DFT results

[DFT-r2SCAN] La₂NbPt₃Si₄ (space group P4̄m2): unsigned on-site spin magnetic moment (Nb, w/ SOC) = 0.14 Bohr magnetons
[r2SCAN+U] TlVCl₂F (space group P4/mmm): unsigned on-site spin magnetic moment (V, w/ SOC) = 2.21 Bohr magnetons
[r2SCAN+U] Hg2Ni2SF6 (space group Fd-3m): unsigned on-site spin magnetic moment (Ni, w/ SOC) = 1.76 Bohr magnetons
[r2SCAN+U] PbMnO₃ (space group Pm3̄m): unsigned on-site spin magnetic moment (Mn, w/ SOC) = 2.87 Bohr magnetons, total spin magnetic moment with spin-orbit coupling = 3.03 μB per formula unit
[DFT-r2SCAN] PuClF (space group P6̄m2): unsigned on-site spin magnetic moment (Pu, w/ SOC) = 4.77 Bohr magnetons
[DFT-r2SCAN] CaReO₄ (space group Pbcn): unsigned on-site spin magnetic moment (Re, w/ SOC) = 0.38 Bohr magnetons, total spin magnetic moment with spin-orbit coupling = 0.97 μB per formula unit
[DFT-r2SCAN] MgFe₆Sn₆ (space group P6/mmm): unsigned on-site spin magnetic moment (Fe, w/ SOC) = 2.70 Bohr magnetons
[r2SCAN+rVV10] UBr₄Cl (space group P1̄): unsigned on-site spin magnetic moment (U, w/ SOC) = 1.03 Bohr magnetons
[DFT-r2SCAN] MoFePt₂ (space group I4/mmm): unsigned on-site spin magnetic moment (Mo, w/ SOC) = 0.87 Bohr magnetons, unsigned on-site spin magnetic moment (Fe, w/ SOC) = 3.08 Bohr magnetons, total spin magnetic moment with spin-orbit coupling = 2.02 μB per formula unit
[DFT-r2SCAN] Sr₂NiPt₄Ga₃ (space group P4̄m2): unsigned on-site spin magnetic moment (Ni, w/ SOC) = 0.31 Bohr magnetons, total spin magnetic moment with spin-orbit coupling = 0.27 μB per formula unit
[DFT-r2SCAN] GdPt (space group Pnma): unsigned on-site spin magnetic moment (Gd, w/ SOC) = 7.04 Bohr magnetons, total spin magnetic moment with spin-orbit coupling = 7.20 μB per formula unit
[r2SCAN+U] Ra₂YWO₆ (space group R3̄m): unsigned on-site spin magnetic moment (W, w/ SOC) = 0.42 Bohr magnetons
[r2SCAN+rVV10] PaHTeBr (space group R3m): unsigned on-site spin magnetic moment (Pa, w/ SOC) = 0.71 Bohr magnetons, total spin magnetic moment with spin-orbit coupling = 0.94 μB per formula unit
[DFT-r2SCAN] FeTeSe (space group Pmn2₁): unsigned on-site spin magnetic moment (Fe, w/ SOC) = 3.17 Bohr magnetons
[DFT-r2SCAN] CrTa₃S₆ (space group P6₃22): unsigned on-site spin magnetic moment (Cr, w/ SOC) = 2.90 Bohr magnetons, total spin magnetic moment with spin-orbit coupling = 3.05 μB per formula unit
[DFT-r2SCAN] LiMnOTe (space group Pmma): unsigned on-site spin magnetic moment (Mn, w/ SOC) = 3.16 Bohr magnetons
[r2SCAN+U+rVV10] TlMoCl₆ (space group R3̄m): unsigned on-site spin magnetic moment (Mo, w/ SOC) = 0.78 Bohr magnetons, total spin magnetic moment with spin-orbit coupling = 0.99 μB per formula unit
[r2SCAN+U+rVV10] PuTiBr₆ (space group C2/m): unsigned on-site spin magnetic moment (Pu, w/ SOC) = 4.65 Bohr magnetons, unsigned on-site spin magnetic moment (Ti, w/ SOC) = 0.90 Bohr magnetons, total spin magnetic moment with spin-orbit coupling = 5.86 μB per formula unit
[r2SCAN+U+rVV10] Li₂MnSnBr₆ (space group R3): unsigned on-site spin magnetic moment (Mn, w/ SOC) = 4.55 Bohr magnetons
[r2SCAN+rVV10] Tl₂UCl₄F₂ (space group C2/m): unsigned on-site spin magnetic moment (U, w/ SOC) = 1.48 Bohr magnetons
[DFT-r2SCAN] Ca₂NiIr₄P₃ (space group P4̄m2): unsigned on-site spin magnetic moment (Ni, w/ SOC) = 0.55 Bohr magnetons
[r2SCAN+rVV10] CdPuCl₆ (space group C2/m): unsigned on-site spin magnetic moment (Pu, w/ SOC) = 3.67 Bohr magnetons, total spin magnetic moment with spin-orbit coupling = 3.85 μB per formula unit
[r2SCAN+rVV10] ZrVAt₆ (space group P3̄1m): unsigned on-site spin magnetic moment (V, w/ SOC) = 2.57 Bohr magnetons
[r2SCAN+rVV10] UI₄Br (space group P1̄): unsigned on-site spin magnetic moment (U, w/ SOC) = 1.20 Bohr magnetons